crystal; space group; functional; volume [Å^3/atom]
ZnSn2SiO5; P21/c; r2SCAN+rVV10; 16.2